formula; symmetry; method; Sb 5p PDOS per atom integrated over occupied states; VBM-referenced center of mass of the occupied Sb 5p partial DOS [eV]
tetragonal SbSn2Sr5; No. 140; r2SCAN; 4.9; -2.05